First-principles data

According to transition-state theory on r2SCAN+rVV10, the reaction Ge-S + H2 → Ge-H + H-S of one molecule with one Ge-S bond in amorphous GeS2 (at one 2.22 Å bond picked as typical, with the attacked Ge bonded to 4 S, and the leaving S to 2 Ge at an angle of 106° to the bond) (remark: not checked against measurements; a learned potential made the glass; no tunnelling or back reaction) has a log10 of the pre-exponential factor in s⁻¹ at 25 °C, including the zero-point contribution of 11.2, a base-10 logarithm of the unimolecular rate constant in s⁻¹ for reaction of the pre-reactive complex at 400 °C of -4.8, a base-10 logarithm of the per-bond reaction rate in s⁻¹ under equilibrium with the gas phase (p = 1 bar, T = 400 °C) of -8.1, a log10 of the pre-exponential factor in s⁻¹ at 400 °C, including the zero-point contribution of 10.7, a base-10 logarithm of the unimolecular rate constant in s⁻¹ for reaction of the pre-reactive complex at 900 °C of 1.6 and a base-10 logarithm of the per-bond reaction rate in s⁻¹ under equilibrium with the gas phase (p = 1 bar, T = 900 °C) of -1.6.
At the transition-state theory on r2SCAN+rVV10 level, the reaction Ge-Se + NH3 → Ge-NH2 + H-Se of one molecule with one Ge-Se bond in GeSe glass (at one 2.43 Å bond picked for a low transition state, with the attacked Ge bonded to 2 Se and 2 Ge, and the leaving Se to 2 Ge at an angle of 94° to the bond) (remark: not checked against measurements; a learned potential made the glass; the highest of 2 saddles; no tunnelling or back reaction) shows a log10 of the pre-exponential factor in s⁻¹ at 900 °C, including the zero-point contribution of 13.2.
According to transition-state theory on r2SCAN+rVV10, the reaction Si-O + NH3 → Si-NH2 + H-O of one molecule with one Si-O bond in a-SiO₂ with a low mass density (at one 1.63 Å bond picked for a low transition state, with the attacked Si bonded to 4 O, and the leaving O to 2 Si at an angle of 125° to the bond) (remark: not checked against measurements; the glass is a bond-switching model; no tunnelling or back reaction) has a log10 of the pre-exponential factor in s⁻¹ at 900 °C, including the zero-point contribution of 13.4.
At the transition-state theory on r2SCAN+rVV10 level, the reaction Ta-N + NH3 → Ta-NH2 + H-N of one molecule with one Ta-N bond in Ta₃N₅ glass (at one 1.97 Å bond picked for a low transition state, with the attacked Ta bonded to 5 N, and the leaving N to 3 Ta at angles of 100° and 135° to the bond) (remark: not checked against measurements; a learned potential made the glass; other bonds change too; includes the molecule's move from another atom, where it may react more easily; the attacked bond doesn't fully break; no tunnelling or back reaction) shows a log10 of the pre-exponential factor in s⁻¹ at 25 °C, including the zero-point contribution of 15.1, a log10 of the pre-exponential factor in s⁻¹ at 400 °C, including the zero-point contribution of 13.8 and a log10 of the pre-exponential factor in s⁻¹ at 900 °C, including the zero-point contribution of 13.5.
According to transition-state theory on r2SCAN+rVV10, the reaction C=C + HBr → C(Br)-CH of one molecule with one C=C bond in amorphous hydrogenated carbon (a-C:H) containing 36 at.% hydrogen (C₉₆H₅₄ model) (at one 1.37 Å bond picked for a low product, with the attacked C bonded to 1 H and 2 C, and the double bond's other C to 3 C at angles of 108° and 127° to the bond) (remark: not checked against measurements; the glass is a bond-switching model; other bonds change too; the highest of 2 saddles; the molecule is no longer intact at the start; no tunnelling or back reaction) has a log10 of the pre-exponential factor in s⁻¹ at 25 °C, including the zero-point contribution of 13.1, a log10 of the pre-exponential factor in s⁻¹ at 400 °C, including the zero-point contribution of 12.7 and a log10 of the pre-exponential factor in s⁻¹ at 900 °C, including the zero-point contribution of 12.6.
According to transition-state theory on r2SCAN+rVV10, the reaction Si-O + CH3OH → Si-OCH3 + H-O of one molecule with one Si-O bond in organosilicate glass (SiCOH) with one methyl group to each Si (modelled as Si22C22O33H66) (at one 1.64 Å bond picked for a low transition state, with the attacked Si bonded to 3 O and 1 C, and the leaving O to 2 Si at an angle of 127° to the bond) (remark: not checked against measurements; the glass is a bond-switching model; no tunnelling or back reaction) has a log10 of the pre-exponential factor in s⁻¹ at 900 °C, including the zero-point contribution of 11.6.
According to transition-state theory on r2SCAN+rVV10, the reaction Si-O + H2 → Si-H + H-O of one molecule with one Si-O bond in Zn₂SiO₄ glass (at one 1.61 Å bond picked as typical, with the attacked Si bonded to 4 O, and the leaving O to 1 Si and 2 Zn at angles of 118° and 148° to the bond) (remark: not checked against measurements; a learned potential made the glass; other bonds change too; reducing the cations instead may be far more favourable; the highest of 2 saddles; rough, as the saddle's unstable mode wasn't resolved; the attacked bond doesn't fully break; a higher saddle may lie on the way; no tunnelling or back reaction) has a log10 of the pre-exponential factor in s⁻¹ at 25 °C, including the zero-point contribution of 10.4, a log10 of the pre-exponential factor in s⁻¹ at 400 °C, including the zero-point contribution of 11.1 and a log10 of the pre-exponential factor in s⁻¹ at 900 °C, including the zero-point contribution of 11.2.
According to transition-state theory on r2SCAN+rVV10, the reaction Si-Si + HCl → Si-Cl + H-Si of one molecule with one Si-Si bond in amorphous Si₅₂N₅₆H₁₆ (a model of Si-rich SiN:H at 13 at.% H concentration) (at one 2.28 Å bond picked as typical, with the attacked Si bonded to 2 N and 2 Si, and the leaving Si to 2 N and 2 Si at angles of 86°, 102° and 119° to the bond) (remark: not checked against measurements; the glass is a bond-switching model; other bonds change too; the highest of 2 saddles; the attacked bond doesn't fully break; no tunnelling or back reaction) has a log10 of the pre-exponential factor in s⁻¹ at 25 °C, including the zero-point contribution of 14.0, a base-10 logarithm of the unimolecular rate constant in s⁻¹ for reaction of the pre-reactive complex at 400 °C of 5.0, a base-10 logarithm of the per-bond reaction rate in s⁻¹ under equilibrium with the gas phase (p = 1 bar, T = 400 °C) of -4.7, a log10 of the pre-exponential factor in s⁻¹ at 400 °C, including the zero-point contribution of 13.5, a base-10 logarithm of the unimolecular rate constant in s⁻¹ for reaction of the pre-reactive complex at 900 °C of 8.4 and a base-10 logarithm of the per-bond reaction rate in s⁻¹ under equilibrium with the gas phase (p = 1 bar, T = 900 °C) of -0.2.
At the transition-state theory on r2SCAN+rVV10 level, the reaction Si-O + CH3OH → Si-OCH3 + H-O of one molecule with one Si-O bond in HfSiO₄ glass (at one 1.59 Å bond picked for a low product, with the attacked Si bonded to 4 O, and the leaving O to 1 Si and 1 Hf at an angle of 103° to the bond) (remark: not checked against measurements; a learned potential made the glass; other bonds change too; includes the molecule's move from another atom, where it may react more easily; leaves out any barrier to the bond's final parting; no tunnelling or back reaction) shows a log10 of the pre-exponential factor in s⁻¹ at 25 °C, including the zero-point contribution of 15.4, a log10 of the pre-exponential factor in s⁻¹ at 400 °C, including the zero-point contribution of 14.3 and a log10 of the pre-exponential factor in s⁻¹ at 900 °C, including the zero-point contribution of 14.0.
At the transition-state theory on r2SCAN+rVV10 level, the reaction Si-O + H2 → Si-H + H-O of one molecule with one Si-O bond in Al₂SiO₅ glass (at one 1.57 Å bond picked for a low transition state, with the attacked Si bonded to 4 O, and the leaving O to 1 Si and 1 Al at an angle of 147° to the bond) (remark: not checked against measurements; a learned potential made the glass; other bonds change too; the highest of 2 saddles; rough, as the saddle's unstable mode wasn't resolved; the attacked bond doesn't fully break; no tunnelling or back reaction) shows a log10 of the pre-exponential factor in s⁻¹ at 25 °C, including the zero-point contribution of 12.0, a log10 of the pre-exponential factor in s⁻¹ at 400 °C, including the zero-point contribution of 12.0 and a log10 of the pre-exponential factor in s⁻¹ at 900 °C, including the zero-point contribution of 11.8.